1. otherwise hydrogen-terminated Si(001) 2x1 surface, reaction PH3(g) → PH2* + H* (dissociative adsorption) at neighbouring atoms of two dimers in one row (bare Si and bare Si), 2.36 nm² cell: r²SCAN+rVV10 (remark: this method missed its lab check on barriers) barrier height referenced to the adsorbed state 0.05 eV, saddle-point energy relative to the separated reactants -0.91 eV, energy barrier of the reverse step 1.67 eV
2. α-Al2O3 in R-3c, P on O's site, in its lowest form at each charge: DFT-HSE06 (remark: the supercell may bias an open shell's anisotropy; not checked against measurements) defect level E(0/-1) − E_v, hydrostatic strain with ΔV/V₀ = -1.5% 4.477 eV, defect level E(0/-1) − E_v, hydrostatic strain with ΔV/V₀ = +1.5% 4.337 eV, ε(0/-1) − E_VBM at -2% biaxial (001) strain 4.498 eV, ε(0/-1) − E_VBM at +2% biaxial (001) strain 4.124 eV, ε(0/-1) − E_VBM for the lowest-energy orientation under [100] uniaxial stress at -1% strain 4.407 eV, ε(0/-1) − E_VBM for the lowest-energy orientation under [100] uniaxial stress at +1% strain 4.361 eV
3. (111)-oriented CoSi2 with a bare surface ending in the atomic planes Si, Co, Si, surface Si atom (bonded to 3 Co and 2 Si, and to N of the adsorbate; 0.1 Å above the adsorbate-free surface's top heavy atom; one of 3 alike) beside intact adsorbed Hf(NMe2)4, coverage 0.91 per nm²: r²SCAN ΔSCF on r²SCAN+rVV10 geometries (remark: its lab check passed, but had no case like this) BE(Si 2p3/2) relative to the Fermi edge with single-line experimental calibration 99.36 eV, Si 2p3/2 binding energy shift relative to the substrate peak -0.03 eV, ΔBE_initial(Si 2p3/2) vs. substrate peak -0.07 eV, final-state (screening) contribution to the Si 2p3/2 binding energy shift from the substrate line 0.04 eV
4. La_Hf defect in an MIM stack of orthorhombic Hf0.5Zr0.5O2 between W(001) electrodes, 2.4 Å from the electrode's outer plane at interface 1, at a site bonded to 6 O, 7.5×10¹³ per cm²: DFT-PBEsol (remark: one site in one model; includes another atom's leaving its site; not checked against measurements) defect formation energy (DFE) at the electrode's E_F, w.r.t. La(dhcp) and Hf(hcp) -0.84 eV